First-principles data

Formula, Symmetry, System, Functional, Result, experiment
orthorhombic ZrTi₂VSi₄, Pmmm, -, DFT-LDA, formation energy from the elements -0.53 eV/atom, -
tetragonal CdIn₂Se₄, P-42m, "(001) biaxial strain, ε_∥ = +1%, ε_⊥ = 0", r2SCAN meta-GGA, average electron effective mass 0.15 m₀, "unstrained CdIn2Se4 (α, P-42m): electron mass 0.15 m_e (300 K, thermoelectric power)"
orthorhombic Ba₂SrSn₃O₉, Cmmm, -, MACE-MPA-0+D3(BJ) (machine-learned potential), formation energy from the elements -2.46 eV/atom, -
NaMgAs, P4/nmm, -, DFT (PBEsol), C33 66.28 GPa; C44 16.02 GPa; Poisson's ratio ν_H in the Hill approximation 0.251; longitudinal acoustic velocity (polycrystalline average) 4.628 km/s; transverse wave speed c_T in a polycrystalline solid 2.670 km/s; Debye temperature Θ_D from the average sound velocity 311.5 K, -